DFT (PBEsol) predicts that the Ir_Ta^{0} defect (site 2 of 2) in Ir5Ta4Zn in P4/mmm (calculated in a cell of 40 atoms) has a near-Fermi-level density of states (DOS, window half-width ≈ 0.4 eV) of 0.678 states/eV per atom.